P-3m1 SrMg<sub>2</sub>As<sub>2</sub>(0001) with a Pnma Ni<sub>2</sub>Si(101) overlayer was studied in r2SCAN+rVV10, where its minimum distance across the interface d<sub>min</sub> equals 2.42 Å and its interfacial dipole shift equals 1.82 eV.
P-6m2 ZrTe(10-11) with an I4/m Ta<sub>4</sub>N<sub>5</sub>(100) overlayer was studied in r2SCAN+rVV10, where its minimum distance across the interface d<sub>min</sub> equals 2.27 Å.
Within r2SCAN+rVV10, R-3c IrF<sub>3</sub>(0001) with a Fm-3m Au(111) overlayer is found to have a minimum distance across the interface d<sub>min</sub> of 2.55 Å.
Within r2SCAN+rVV10, Fd-3m Si(111) with an I4/mmm Rb<sub>2</sub>HgO<sub>2</sub>(110) overlayer, fit 3 is found to have a minimum distance across the interface d<sub>min</sub> of 1.60 Å.
Within r2SCAN+rVV10, Pm-3m NiAl(111) on P4/mmm K2PtCl4(100) is found to have a minimum distance across the interface d<sub>min</sub> of 2.18 Å and an interfacial dipole shift of 1.89 eV.
Fm-3m BaTe(100) with an Im-3m Nb(100) overlayer was studied in r2SCAN+rVV10, where its minimum distance across the interface d<sub>min</sub> equals 2.93 Å and its interfacial dipole shift equals 0.953 eV.
Cmcm BaZnOS(010) with a Fm-3m Ag(100) overlayer was studied in r2SCAN+rVV10, where its minimum distance across the interface d<sub>min</sub> equals 2.69 Å and its interfacial dipole shift equals 0.677 eV.
F-43m BN(110) with a Pbcn W<sub>2</sub>C(010) overlayer was studied in r2SCAN+rVV10, where its minimum distance across the interface d<sub>min</sub> equals 1.73 Å and its interfacial dipole shift equals -0.681 eV.
Within r2SCAN+rVV10, R3m InSe(0001) with an Im-3m W(110) overlayer is found to have a minimum distance across the interface d<sub>min</sub> of 2.50 Å and an interfacial dipole shift of -0.387 eV.
P4<sub>2</sub>/mnm SnO<sub>2</sub>(110) with a P3<sub>1</sub>21 BiPO<sub>4</sub>(10-10) overlayer was studied in r2SCAN+rVV10, where its minimum distance across the interface d<sub>min</sub> equals 2.09 Å.
Within r2SCAN+rVV10, Fm-3m Ag(100) on I4/mmm Ba2ZnN2(001) is found to have a minimum distance across the interface d<sub>min</sub> of 3.66 Å and an interfacial dipole shift of 2.62 eV.
Within r2SCAN+rVV10, Fm-3m ThSe(100) on R-3m LaCuO2(01-12) is found to have a minimum distance across the interface d<sub>min</sub> of 2.30 Å and an interfacial dipole shift of 0.816 eV.